{"formula": "Zr2Hf2C3Cl2", "sg": "P-3m1, No. 164", "case": "anion: Cl", "xc": "r2SCAN+rVV10", "reaction energy for hydrolysis to HCl [eV per H₂O]": -1.03}